DFT results

Q: What does r²SCAN give for Ca2CuAu4Ga3 (space group P-4m2)?
A: The hyperbolic bandwidth is 0.00 eV and the average imaginary part of the interband relative permittivity (800–2500 nm) is 33.

Task: estimate the r²SCAN+rVV10 result for francium platinum nitride (Fr5Pt3N3) (space group P-62m, hexagonal).
Answer: hyperbolic bandwidth 2.78 eV and average imaginary part of the interband relative permittivity (800–2500 nm) 1.2